DFT results

DD-r2SCANH run on GdOH [#166], under biaxial strain of +3% in the (0001) plane finished: net magnetic moment μ = 2.33 μB/atom
PET-OMat-S+D3(BJ) (machine-learned potential) run on AgZnCdTlS4 [#5] finished: volume = 23.7 Å³/atom
evGW@r2SCAN run on La2Sc3GaN6 [#6], lattice parameters set to Y2Sc3GaN6 values finished: computed minimum direct band gap = 0.474 eV
optB88-vdW run on La2SbSe [Fd-3m] (remark: doubtful: it includes the strain energy of another functional's geometry) finished: ΔEf = -1.70 eV/atom
DFT (LDA) run on CsInHgSe2 [#67] (remark: doubtful: it includes the strain energy of another functional's geometry) finished: ΔEf = -0.41 eV/atom
PET-OMat-S (machine-learned potential) run on Sn3Si3N8 [#146] finished: bulk modulus = 171 GPa
DFT-r2SCAN run on tin ditelluride (SnTe2) [#205] (remark: doubtful) finished: near-Fermi-level density of states (DOS, window half-width ≈ 0.4 eV) = 0.525 states/eV per atom
DFT-HSE06 run on PdCu2Al3 [P4/mmm], +1.6% biaxial strain in the (001) plane, other dimensions held finished: near-Fermi-level density of states (DOS, window half-width ≈ 0.2 eV) = 0.181 states/eV per atom
DFT-PBEsol run on CrCo2PdN [#123], under uniaxial strain of +2.4% in the [001] direction finished: near-Fermi-level density of states (DOS, window half-width ≈ 0.2 eV) = 1.180 states/eV per atom, spin polarization near EF = 7.06 %, largest atomic spin magnetic moment = 1.853 Bohr magnetons
r2SCAN+rVV10 run on tungsten diselenide (WSe2) [#187], under biaxial strain of +1.5% in the (0001) plane finished: energy difference ΔE with respect to the unstrained lattice = 6.723 meV atom⁻¹, average in-plane stress (tensile positive) = 3.336 GPa
DFT-r2SCAN run on Tl3Bi [#194] finished: crystal density = 9.870 g/cm^3, mean nearest-neighbour (NN) spacing = 3.289 angstrom, lattice parameter a = 5.608 angstrom, length of lattice vector c = 10.16 angstrom, mean first-shell distance at the Tl site = 3.586 angstrom
optB88-vdW run on Sr2WAgO6 [#12], under uniaxial strain of +3.6% in the [001] direction finished: near-Fermi-level density of states (DOS, window half-width ≈ 0.2 eV) = 0.324 states/eV per atom
DFT (LDA) run on NpSi [P21/m], +4.5% biaxial strain in the (100) plane, other dimensions held finished: near-Fermi-level density of states (DOS, window half-width ≈ 0.4 eV) = 2.519 states/eV per atom, largest atomic spin magnetic moment = 3.273 Bohr magnetons
HSE06+D3(BJ) run on C12H4Br4O2 [#14], under 2 GPa pressure finished: frequency of the lowest Γ-point optical mode (negative values denote imaginary frequencies) = 42.17 cm^-1
DFT-PBEsol run on MgAg2F8 [#97] finished: strong-absorption onset (α = 10 μm⁻¹) = 1.938 eV, R(589 nm) = 17.44 %, 589 nm refractive index = 2.255, absorption index k at 589 nm = 0.575, 193 nm refractive index = 1.072, absorption index k at 193 nm = 0.046
DFT-PBEsol run on Mn2FeCoC4 [#82], under uniaxial strain of -1.2% in the [001] direction finished: near-Fermi-level density of states (DOS, window half-width ≈ 0.2 eV) = 0.435 states/eV per atom, spin polarization near EF = -89.71 %, largest atomic spin magnetic moment = 0.650 Bohr magnetons, energy difference ΔE with respect to the unstrained lattice = 0.776 meV atom⁻¹, applied uniaxial stress (σ > 0 for tension) = -2.000 GPa
DFT-PBEsol run on Hf2Se3 [#12] finished: bulk modulus = 76 GPa
PET-OMAD-S (machine-learned potential) run on AlGaNAs [#25], 67% unlike-species pairs, Pmm2 ordering finished: volume = 16.1 Å³/atom
SevenNet-0 (machine-learned potential) run on HfCrRuAl [#216] finished: ΔEf = -0.50 eV/atom
PBEsol+DMFT run on Cs2KTiF6 [#225], under biaxial strain of -0.75% in the (111) plane finished: maximum long-time d-shell magnetic moment in the paramagnetic phase = 0.983 Bohr magnetons, largest instantaneous d-electron local moment = 1.211 Bohr magnetons
r2SCAN+D3(BJ) run on In2AlTeSe2 [#8], -3% (001) biaxial strain, out-of-plane dimension fixed (remark: doubtful) finished: electron effective mass = 0.36 m_0
rSCAN run on Mn2SbBi [R-3m], on the lattice of Sc2SbBi finished: net magnetic moment μ = 2.04 μB/atom
DFT-PBEsol run on LaCoPtSi2 [#129] finished: polycrystalline shear wave velocity = 2.648 km s⁻¹, Debye temperature ΘD from the average sound velocity = 344.4 K
DFT (LDA) run on KHf2Cl6 [P-31m] finished: ΔEf = -1.81 eV/atom
DFT-PBEsol run on NpSbS [#129] finished: volume = 22.1 Å³/atom
evGW0@r2SCAN run on cesium lithium tungstate (CsLiWO4) [#82] finished: computed minimum direct band gap = 7.449 eV
GFN1-xTB (tight binding) run on SnSi5N8 [#6] finished: bulk modulus = 147 GPa
PET-OMat-S (machine-learned potential) run on PdCo2PtGe2 [#156] finished: volume = 14.0 Å³/atom
DFT-PBEsol run on V2WSi6 [C222] finished: frequency of the lowest Γ-point optical mode (negative values denote imaginary frequencies) = 157.0 cm^-1
DFT-r2SCAN run on In4MnPd5 [#123], lattice parameters set to Mg4MnPd5 values finished: mean nearest-neighbour (NN) spacing = 2.717 angstrom, mean first-shell distance at the In site = 2.889 angstrom
DFT-r2SCAN run on SnGe7SeTe7 [Cm] finished: lattice parameter a = 15.02 angstrom, b = 4.191 angstrom, length of lattice vector c = 14.52 angstrom, crystal density = 5.883 g/cm^3, mean nearest-neighbour (NN) spacing = 2.781 angstrom, conventional unit cell angle β = 98.92 °
MN15-L run on In3GaTa4O16 [C2] finished: electron effective mass = 1.01 m_0